Compound; Case; Theory; Remark; avg. bond length (stretching bonds) [angstrom]
low-cristobalite SiO2(101) (single-silanol coverage: 4.9 nm⁻²); band of the Hf-Cl stretch of Cl bonded to Hf (one mode per cell) at the reacting site after the step Zr-O-H* + HfCl4 → Zr-O-HfCl3* + HCl (earlier: ZrCl4 binds at O-H and loses Cl as HCl, then H2O replaces the grafted group's Cl with OH, releasing HCl (three times)), 1.6 nm² surface cell; rev-vdW-DF2; the product may have lower forms; 2.398